Formula & Space group & Method & Heat of formation [eV per atom] \\
\hline
AlBa$_2$Mg$_3$ & R$\bar{3}$m, no. 166 & OFR2 & -0.12 \\
BaCd$_3$Pt & I4mm, no. 107 & SevenNet-l3i5 (machine-learned potential) & -0.45 \\